Computed values

ZnBi2O6 (P-31m), (11-20) surface, 8.2 Å film | PBEsol | ionization energy: 7.67 eV